Crystal, Space group, Method, Remark, Density of states within about 0.4 eV of the Fermi level [states/eV per atom]
ordered Hf₀.₅Zr₁.₅PbAs, "P6̄m2, #187", r²SCAN+rVV10+SOC, -, 0.660
KRb2Pb2Cl8, P-1, GGA-PBEsol, "doubtful: the average over energy may be far from the value at the Fermi level itself, and can even change the other way", 0.312